DFT results

- LiZrIrGe [F-43m]: DFT-PBEsol softest optical mode frequency at q = 0 (negative if unstable) 161.5 cm^-1, mean clamped-ion dielectric constant 17.33, directionally averaged long-wavelength refractive index 4.162, optical anisotropy Δn (ne − no) 0.000
- RuPtCuAl3 [Amm2]: DFT-PBEsol softest optical mode frequency at q = 0 (negative if unstable) 83.08 cm^-1, dimensionless electron–phonon coupling λel-ph 0.590, mean free path le of conduction electrons at 300 K 3.816 nm
- LaAlCO [P6_3mc]: vdW-DF2 softest optical mode frequency at q = 0 (negative if unstable) 76.69 cm^-1
- NbTaCr [Imma]: MACE-MPA-0 (machine-learned potential) softest optical mode frequency at q = 0 (negative if unstable) 88.68 cm^-1
- Mg2SnGeN4 [Pmn21], -0.5% uniaxial strain along [100]: DFT-PBEsol softest optical mode frequency at q = 0 (negative if unstable) 100.7 cm^-1, mean clamped-ion dielectric constant 5.653, directionally averaged long-wavelength refractive index 2.378
- B4N2AsP [Pm], under 1.5 GPa: DFT-PBEsol softest optical mode frequency at q = 0 (negative if unstable) 158.4 cm^-1
- CoSn2 [Fm-3m], -0.5% biaxial strain in the (001) plane: DFT-r2SCAN softest optical mode frequency at q = 0 (negative if unstable) 145.6 cm^-1
- AsSeBr [P6_3mc]: rev-vdW-DF2 softest optical mode frequency at q = 0 (negative if unstable) 22.21 cm^-1, Tr(κL)/3 at 300 K 3.217 W/m·K, lattice thermal conductivity perpendicular to the c axis at 300 K 4.462 W/m·K, Tr(κL)/3 at 300 K with zero isotopic mass variance 3.237 W/m·K
- Ru5Ga [Cmmm], using the Fe5Ga cell parameters: DFT-PBEsol softest optical mode frequency at q = 0 (negative if unstable) 102.2 cm^-1
- Cd2In2O5 [R3m]: DFT-PBEsol softest optical mode frequency at q = 0 (negative if unstable) 37.76 cm^-1
- In2Te5 [I4/m]: PET-OMAD-S (machine-learned potential) softest optical mode frequency at q = 0 (negative if unstable) 39.30 cm^-1
- ordered CdPbS0.5Te1.5 [P3m1], using the Cd2Hg2STe3 cell parameters: PET-MAD-S 1.6 (machine-learned potential) softest optical mode frequency at q = 0 (negative if unstable) -28.93 cm^-1
- InFeB2O6 [R-3], uniaxial strain ∥ [11-20]: +1%: DFT-PBEsol (remark: not the ground state) softest optical mode frequency at q = 0 (negative if unstable) 169.6 cm^-1
- CN6O [Pnma], at 8 GPa: rVV10 softest optical mode frequency at q = 0 (negative if unstable) 51.23 cm^-1
- SnSb4Te7 [P-3m1]: DFT (LDA) softest optical mode frequency at q = 0 (negative if unstable) 22.19 cm^-1
- GaAl2BAs4 [P3m1]: PET-OMAD-S (machine-learned potential) softest optical mode frequency at q = 0 (negative if unstable) 48.50 cm^-1
- Y2RuPtZn [Imm2]: DFT-r2SCAN softest optical mode frequency at q = 0 (negative if unstable) 104.0 cm^-1
- Ba2LaRuO6 [R-3]: SevenNet-0 (machine-learned potential) (remark: not the ground state) softest optical mode frequency at q = 0 (negative if unstable) 21.62 cm^-1
- CaCu2SiSe4 [I-42m], on the lattice of CaCu2SiS4: DFT-PBEsol softest optical mode frequency at q = 0 (negative if unstable) -67.71 cm^-1, mean clamped-ion dielectric constant 8.626, directionally averaged long-wavelength refractive index 2.937
- Mg2LaCdP3 [P6_3/mmc], using the Mg2LaZnP3 cell parameters: PET-MAD-S 1.6 (machine-learned potential) softest optical mode frequency at q = 0 (negative if unstable) -49.33 cm^-1
- Heusler YPd2Sn, under 5 GPa: HSEsol softest optical mode frequency at q = 0 (negative if unstable) 72.11 cm^-1
- Ba2Mg3In [R-3m]: DFT-r2SCAN softest optical mode frequency at q = 0 (negative if unstable) 74.62 cm^-1
- orthorhombic BeSiN2 [Pna2_1]: DFT-r2SCAN softest optical mode frequency at q = 0 (negative if unstable) 303.9 cm^-1, mean clamped-ion dielectric constant 4.271, directionally averaged long-wavelength refractive index 2.067
- InGa2BAs3P [Cm]: PET-OMAD-S (machine-learned potential) softest optical mode frequency at q = 0 (negative if unstable) 44.12 cm^-1
- SrMgSe4 [I222]: DFT-r2SCAN softest optical mode frequency at q = 0 (negative if unstable) 70.88 cm^-1, mean clamped-ion dielectric constant 6.715, directionally averaged long-wavelength refractive index 2.591
- SrGaB2O6 [R-3], (0001) plane strained biaxially by -0.5%: PET-OMat-S (machine-learned potential) softest optical mode frequency at q = 0 (negative if unstable) 122.7 cm^-1
- Mn2CoAl [F-43m], +1.5% shear strain between [110] and [001]: CHGNet 0.3.0 (machine-learned potential) softest optical mode frequency at q = 0 (negative if unstable) 138.0 cm^-1
- WB2 [R-3m]: DFT-HSE06 softest optical mode frequency at q = 0 (negative if unstable) 143.0 cm^-1
- SrCu2Ga [C2/m]: DFT-PBEsol softest optical mode frequency at q = 0 (negative if unstable) 70.46 cm^-1
- hcp Cd: DFT-HSE06 softest optical mode frequency at q = 0 (negative if unstable) 37.27 cm^-1
- Y2RuNi3 [R-3m]: PET-OMat-S (machine-learned potential) softest optical mode frequency at q = 0 (negative if unstable) 104.1 cm^-1
- Mg3Hg2O5 [Immm]: DFT-PBEsol softest optical mode frequency at q = 0 (negative if unstable) 41.83 cm^-1